With r2SCAN meta-GGA, we obtain for C_i at the undissociated 60° dislocation core in Si [Fd-3m] (Burgers vector 1/2⟨110⟩, line along ⟨110⟩, glide plane (111), core structure: glide set, with a 5/7 ring and its core atoms paired along the line, one defect per 15.4 Å of line) (remark: this method missed its lab check) a binding energy to the dislocation (positive = attractive) at a Fermi level 0.21 eV above the VBM of 1.95 eV and a binding energy to the dislocation (positive = attractive) at a Fermi level 0.34 eV above the VBM of 1.95 eV.

With dielectric-dependent r²SCAN hybrid on r²SCAN geometries, we obtain for In replacing Ga at a screw-type threading dislocation with a c-type Burgers vector in GaN [P63mc] (b = [0001], u = [0001], lowest-energy core of those found, linear defect density 1/(10.4 Å)) (remark: the same calculation in r2SCAN missed its lab check in Si) a dislocation binding energy of the defect with charge 0, positive if attractive of 0.68 eV.

Calculations on mixed 1/2⟨111⟩ dislocation (character angle 71°) with an He interstitial in W [Im-3m] (b = 1/2⟨111⟩, line direction ⟨111⟩, slip plane (110), defect spacing of 8.2 Å along the line) with r²SCAN on PBEsol geometries (remark: this method missed its lab check) yield a defect–dislocation binding energy, positive for attraction of 3.07 eV.

Calculations on Si-site Ni at the Si-core 90° partial (Shockley type, basal plane) in SiC [P63mc] (4H polytype, Burgers vector 1/3⟨1-100⟩, line along ⟨11-20⟩, glide plane (0001), core structure: glide set, with the double-period reconstruction, one defect per 12.3 Å of line) with r2SCAN meta-GGA (remark: this method missed its lab check in Si) yield a dislocation binding energy of the defect with charge -1, positive if attractive of 1.95 eV, a dislocation binding energy of the defect with charge +1, positive if attractive of 2.87 eV and a dislocation binding energy of the defect with charge 0, positive if attractive of 2.55 eV.

Calculations on Mg solute substituting for Rh at the edge dislocation with Burgers vector 1/2⟨110⟩ in Rh [Fm-3m] (b = 1/2⟨110⟩, line direction ⟨112⟩, slip plane (111), defect spacing of 9.3 Å along the line) with DFT (PBEsol) (remark: the same calculation in r2SCAN missed its lab check in other metals) yield a defect–dislocation binding energy, positive for attraction of 0.53 eV.

With r2SCAN meta-GGA, we obtain for Si_In substitutional defect at a 90° Shockley partial with In core in InP [F-43m] (Burgers vector 1/6⟨112⟩, line along ⟨110⟩, glide plane (111), core structure: glide set, with the double-period reconstruction, one defect per 16.7 Å of line) (remark: this method missed its lab check in Si; includes the potential of a charged line, which depends on the cell) a binding energy to the dislocation (positive = attractive) at a Fermi level 0.54 eV above the VBM of 0.67 eV and a binding energy to the dislocation (positive = attractive) at a Fermi level 1.03 eV above the VBM of 0.67 eV.

Calculations on Zn solute substituting for Ni at the edge dislocation with Burgers vector 1/2⟨110⟩ in Ni [Fm-3m] (b = 1/2⟨110⟩, line direction ⟨112⟩, slip plane (111), defect spacing of 8.7 Å along the line) with r²SCAN on RPBE geometries (remark: this method missed its lab check) yield a defect–dislocation binding energy, positive for attraction of 0.24 eV.

With r²SCAN on PBEsol geometries, we obtain for interstitial B at the 1/2⟨111⟩ edge dislocation in Mo [Im-3m] (Burgers vector 1/2⟨111⟩, line along ⟨112⟩, glide plane (110), one defect per 7.7 Å of line) (remark: this method missed its lab check in other metals) a defect–dislocation binding energy, positive for attraction of 2.44 eV.

With r2SCAN meta-GGA, we obtain for interstitial Ni at the core of the 30° Shockley partial dislocation with As core atoms in GaAs [F-43m] (Burgers vector 1/6⟨112⟩, line along ⟨110⟩, glide plane (111), core structure: glide set, with its core atoms paired along the line, one defect per 16.0 Å of line) (remark: this method missed its lab check in Si; includes the potential of a charged line, which depends on the cell) an Eb to the dislocation (Eb > 0 attractive), EF at midgap, q_core = -1, q_bulk = 0 of 0.90 eV.

With r2SCAN meta-GGA, we obtain for Zn on Ga's site at the Ga core of the 90° Shockley partial in GaP [F-43m] (Burgers vector 1/6⟨112⟩, line along ⟨110⟩, glide plane (111), core structure: glide set, with the double-period reconstruction, one defect per 15.4 Å of line) (remark: this method missed its lab check in Si; includes the potential of a charged line, which depends on the cell) a binding energy to the dislocation (positive = attractive) at a Fermi level 0.45 eV above the VBM of 0.84 eV and a binding energy to the dislocation (positive = attractive) at a Fermi level 1.27 eV above the VBM of -0.08 eV.

Calculations on P on Ir's site at the 1/2⟨110⟩ edge dislocation in Ir [Fm-3m] (Burgers vector 1/2⟨110⟩, line along ⟨112⟩, glide plane (111), one defect per 9.4 Å of line) with RPBE on PBEsol geometries (remark: the same calculation in r2SCAN missed its lab check in other metals) yield a defect–dislocation binding energy, positive for attraction of 2.97 eV.

Calculations on Ga substituting for Ge at the 90° Shockley partial in Ge [Fd-3m] (Burgers vector 1/6⟨112⟩, line along ⟨110⟩, glide plane (111), core structure: glide set, with the double-period reconstruction, one defect per 16.1 Å of line) with HSE06 on r²SCAN geometries (remark: the same calculation in r2SCAN missed its lab check in Si; an electronic state is unsure) yield a binding energy to the dislocation (positive = attractive) at a Fermi level 0.04 eV above the VBM of 0.28 eV and a binding energy to the dislocation (positive = attractive) at a Fermi level 0.61 eV above the VBM of 0.28 eV.

With r²SCAN on PBEsol geometries, we obtain for the Ta vacancy at the 1/2⟨111⟩ screw dislocation line in Ta [Im-3m] (slip vector 1/2⟨111⟩, line sense along ⟨111⟩, one defect per 8.5 Å of dislocation length) (remark: this method missed its lab check) a defect–dislocation binding energy, positive for attraction of 0.53 eV.

Calculations on interstitial O at the 1/2⟨110⟩ edge dislocation in Al [Fm-3m] (Burgers vector 1/2⟨110⟩, line along ⟨112⟩, glide plane (111), one defect per 9.8 Å of line) with RPBE on PBEsol geometries (remark: the same calculation in r2SCAN missed its lab check) yield a defect–dislocation binding energy, positive for attraction of 0.18 eV.

With RPBE on PBEsol geometries, we obtain for interstitial B atom at a prismatic edge dislocation with b = 1/3⟨11-20⟩ in Ru [P63/mmc] (dislocation with 1/3⟨11-20⟩ Burgers vector on the (1-100) slip plane, line sense along [0001], supercell length 8.5 Å per defect along the line) (remark: the same calculation in r2SCAN missed its lab check in other metals) a defect–dislocation binding energy, positive for attraction of 1.90 eV.

Calculations on F_i at the 1/2⟨110⟩ 60° dislocation in Cu [Fm-3m] (b = 1/2⟨110⟩, line direction ⟨110⟩, slip plane (111), defect spacing of 7.6 Å along the line) with r²SCAN on PBEsol geometries (remark: this method missed its lab check) yield a defect–dislocation binding energy, positive for attraction of 1.14 eV.